First-principles data

* CH3F* on TiSi2(131) (C54 phase, Si/Ti termination, cell with a < b < c): rev-vdW-DF2 zero-point energy change on adsorption 0.04 eV, net Bader charge on the adsorbate -0.02 e, work function change on adsorption (one adsorbate per 1.11 nm²) -0.67 eV, highest harmonic wavenumber of the adsorbate 3088 cm-1
* Al(C2H5)2Cp adsorbed on Al-terminated NiAl(100): rev-vdW-DF2 (remark: an adsorbate's ring lies on the surface, and has nearly left its metal) zero-point energy change on adsorption -0.09 eV, net Bader charge on the adsorbate -2.85 e, work function change on adsorption (one adsorbate per 1.49 nm²) -0.06 eV, highest harmonic wavenumber of the adsorbate 2988 cm-1
* SiCl3N(C(CH3)(NCH3))(CH3) on the NiSi(010) surface terminated by both Ni and Si (axes b < a < c): rev-vdW-DF2 (remark: a lower, chelated state may have been missed) zero-point energy change on adsorption -0.01 eV, net Bader charge on the adsorbate -1.29 e, work function change on adsorption (one adsorbate per 1.73 nm²) -0.47 eV, highest harmonic wavenumber of the adsorbate 3033 cm-1
* SiCl3I adsorbed on Mo/Si-terminated tetragonal MoSi2(110): rev-vdW-DF2 zero-point energy change on adsorption -0.02 eV, net Bader charge on the adsorbate -0.83 e, work function change on adsorption (one adsorbate per 1.25 nm²) 0.59 eV, highest harmonic wavenumber of the adsorbate 489 cm-1
* cyclic surface species cyclo[C(CH2CH3)CH2CH2CH2CH] on the mixed aluminum/ruthenium-terminated RuAl(110) face: rev-vdW-DF2 zero-point energy change on adsorption -0.05 eV, net Bader charge on the adsorbate -0.32 e, work function change on adsorption (one adsorbate per 1.01 nm²) -0.87 eV, highest harmonic wavenumber of the adsorbate 3019 cm-1
* MoBr4 adsorbed on Si-terminated Mo5Si3(110): rev-vdW-DF2 (remark: some starts fell apart, so it may be short-lived) zero-point energy change on adsorption 0.02 eV, net Bader charge on the adsorbate -0.89 e, work function change on adsorption (one adsorbate per 1.01 nm²) 0.51 eV, highest harmonic wavenumber of the adsorbate 251 cm-1
* Ru(Me-amd)2(CO)2 adsorbed on Ru/Si-terminated CsCl-type RuSi(110), Me-amd: N,N'-dimethylacetamidinate: rev-vdW-DF2 zero-point energy change on adsorption 0.06 eV, net Bader charge on the adsorbate -0.21 e, work function change on adsorption (one adsorbate per 1.7 nm²) -1.43 eV
* SiHCl3 adsorbed on the Rh(100) surface: rev-vdW-DF2 (remark: some starts fell apart, so it may be short-lived) zero-point energy change on adsorption 0 eV, net Bader charge on the adsorbate 0.03 e, work function change on adsorption (one adsorbate per 1.16 nm²) -0.97 eV, highest harmonic wavenumber of the adsorbate 2228 cm-1
* Al(C2H5)2Cl adsorbed on Al/Cu-terminated η2-CuAl(001) (axes b < c < a): rev-vdW-DF2 zero-point energy change on adsorption 0 eV, net Bader charge on the adsorbate -0.34 e, work function change on adsorption (one adsorbate per 1.23 nm²) -0.14 eV, highest harmonic wavenumber of the adsorbate 3013 cm-1